| Crystal | Space group | Theory | Theoretical band gap [eV] |
|---|---|---|---|
| IrSiV | Pnma, No. 62 | r²SCAN | 0.00 |
| Ba$_{3}$ClGaS$_{4}$ | I4/mcm, No. 140 | r²SCAN | 3.31 |